Calculated properties

Co2NiCu in Imm2 was studied in EAM (force field), where its incompressibility equals 165 GPa.
Ti3NbSi8 in Amm2 was studied in SevenNet-0 (machine-learned potential), where its incompressibility equals 135 GPa.
Heusler Ni2ZnGe was studied in PET-OMat-S (machine-learned potential), where its incompressibility equals 146 GPa.
Zn5HgS6 in P3m1 was studied in PET-OMat-S (machine-learned potential), where its incompressibility equals 65 GPa.
HCrSe2 in Cmcm was studied in PET-OMat-S (machine-learned potential), where its incompressibility equals 54 GPa.
ZrN in Fm-3m (on the lattice of InN) was studied in PET-OMat-S (machine-learned potential), where its incompressibility equals 172 GPa. Experiment gives unstrained ZrN (cubic rocksalt, Fm-3m) a bulk modulus of 249 GPa.
Hg6S3Se2Te in Cm was studied in Stillinger-Weber (force field), where its incompressibility equals 57 GPa.
Pb2TiRuO6 in P4/mmm was studied in SevenNet-0 (machine-learned potential), where its incompressibility equals 169 GPa.
CaTi2SnO6 in Fm-3m was studied in MACE-MPA-0 (machine-learned potential), where its incompressibility equals 188 GPa.
Within DFT-PBEsol, Al3PBiSb in P3m1 is found to have an incompressibility of 56 GPa.
Within DFT-PBEsol, PbSnSe2 in Pmmm (lattice parameters set to PbSnS2 values) is found to have an incompressibility of 82 GPa.
Pt2NCl in P-4m2 was studied in DFT-PBEsol, where its incompressibility equals 149 GPa.
ordered Ga0.75Al0.25P0.75Sb0.25 in Amm2 was studied in DFT (r2SCAN), where its incompressibility equals 75 GPa.
body-centered cubic Ta was studied in LAK, where its incompressibility equals 194 GPa. In the lab, it shows a bulk modulus of 192 GPa (bcc, single crystal, 300 K, adiabatic).
PtNi4CuAl6 in Pm was studied in PET-OMat-S (machine-learned potential), where its incompressibility equals 154 GPa.
PbGe9 in Imm2 was studied in DFT-PBE, where its incompressibility equals 53 GPa.